Calculations on Ba₆SbS₄ (Cmcm) with r²SCAN+rVV10 yield a net magnetic moment μ of 0.09 Bohr magnetons per atom.

Calculations on PdCuZnAl (P4mm) with r²SCAN yield a lightness (L*) of 88, an a* (CIELAB colour) of -1, a CIELAB b* of 31 and a CIELAB chroma of 31.

With r²SCAN, we obtain for Rb₃GeCl₇ (P4/mbm) a r²SCAN bandgap excluding SOC of 2.58 eV.

Calculations on Zn₂(PO₄)F (C2/c) with r²SCAN yield a compression modulus of 134 GPa.